tetragonal V₄N₃ (space group I4/mmm, #139), Ti(V) center (5-fold site), 1 in 20; PBEsol; substitution energy E_sub -1.19 eV
orthorhombic TaMoIr₂Co₄ (space group Amm2, #38), Re(Mo) center, 1 in 4; MACE-MPA-0 (machine-learned potential); substitution energy E_sub 0.28 eV
orthorhombic Ce₂U₂B₃C₅ (space group Pmm2, #25); HSE06 (remark: doubtful: it includes the strain energy of another functional's geometry); ΔH_mix relative to U₄B₃C₅ (Pmm2) and Ce₄B₃C₅ (Pmm2) -9.282 meV atom⁻¹
rhombohedral HfSn₂Se₆ (space group R3̄, #148), isolated sheet, 2 layers; HSE06+D3; conduction band minimum below the vacuum level 5.58 eV
monoclinic MgZnSe₂ (space group Cm, #8), Al(Zn) center (site 1 of 2), under +0.8% of biaxial strain in the (10-10) plane ({211} on the underlying cubic axes), 1 in 8; HSE06 (remark: doubtful); net μ_spin per cell 0.000 μB; maximum site-projected spin moment 0.000 μB
CoPd2Al3 (space group P4/mmm); PET-OMat-S (machine-learned potential); enthalpy of formation -0.76 eV/atom
orthorhombic Sc₃Se(001) (space group Cmcm, #63), 8.5 Å film; r2SCAN+D3(BJ)-ATM+SOC; DOS near E_F (about ±0.2 eV) 1.128 states/eV per atom
monoclinic Tl₂PdHgCl₆ (space group C2/m, #12); r2SCAN; a 11.70 Å; unit-cell edge length b 6.921 Å; c 8.014 Å
tetragonal Ba₂Sr₂Pd (space group P4/mmm, #123), neutral Va(Sr) center (10-fold site), 30-atom cell; HSE06; DOS near E_F (about ±0.4 eV) 0.767 states/eV per atom
tetragonal MnFe₉CoPt (space group P4mm, #99), Al(Fe) center (site 2 of 6), 1 in 18; r2SCAN+rVV10 (remark: doubtful: it includes the strain energy of another functional's geometry); substitution energy E_sub -0.35 eV
tetragonal Co₃Se₄ (tricobalt tetraselenide) (space group I4₁/amd, #141), Sb(Se) center, 1 in 16; HSE12 (remark: doubtful: the run may have ended in a false, metastable or unconverged electronic or spin state); DOS near E_F (about ±0.4 eV) 0.265 states/eV per atom
Cu2ZnGeTe4 (space group I-42m), V substituting for Ge, 1 in 5; r2SCAN+rVV10 (remark: doubtful: the moment doesn't fit the electron count, so bands are partly filled on this k-mesh); net μ_spin per cell 1.75 μB; maximum site-projected spin moment 2.096 μB
trigonal NbWSe₃Te (space group P3m1, #156), Br(Te) center (site 2 of 2), 1 in 6; HSE06; DOS near E_F (about ±0.4 eV) 0.375 states/eV per atom
tetragonal Pt₃Cu(110) (space group P4/mmm, #123), 7.7 Å film; r2SCAN; DOS near E_F (about ±0.2 eV) 1.148 states/eV per atom
rhombohedral Sc₄Zn₃Si (space group R3̄m, #166), neutral Sc(Zn) center (next to 8 Sc, 3 Si and 3 Zn), 32-atom cell, from the pure elements; PET-MAD-S 1.6 (machine-learned potential); defect formation energy 1.22 eV
SrAg3Al2 (space group P6/mmm), La substituting for Sr, 16.7% La; PBEsol; DOS near E_F (about ±0.4 eV) 0.469 states/eV per atom
rhombohedral Co₂NiCu₂ (space group R3̄m, #166); EAM (force field); frequency of the lowest Γ-point optical mode (negative values denote imaginary frequencies) 71.92 1/cm
orthorhombic Rb₂TlBr₃(001) (space group Immm, #71), 21.5 Å film; LDA; E_vac − E_VBM 5.12 eV
Y5Zr3N8 (space group R-3m), neutral N vacancy (next to 4 Y and 2 Zr), 32-atom cell, from the pure elements; SevenNet-0 (machine-learned potential); defect formation energy 3.55 eV
tetragonal Pt₄Cu (space group I4/m, #87); MACE-MPA-0 (machine-learned potential); enthalpy of formation -0.07 eV/atom
tetragonal Zr₂Ni₂GeSb(110) (space group I4̄2d, #122), 4.2 Å film; PBEsol; computed electronic band gap 0.00 eV
Li3NbO4 (space group Pmn21), (010) surface, 11.2 Å film; mBEEF; conduction band minimum below the vacuum level 1.14 eV
tetragonal Sc₅Co₄Cu (space group P4/mmm, #123); PBEsol; DOS near E_F (about ±0.2 eV) 0.522 states/eV per atom
tetragonal Sr₂TaO₄ (space group I4/mmm, #139), neutral Taᵢ center, 35-atom cell; PBEsol (remark: doubtful: the average over energy may be far from the value at the Fermi level itself, and can even change the other way); DOS near E_F (about ±0.4 eV) 0.200 states/eV per atom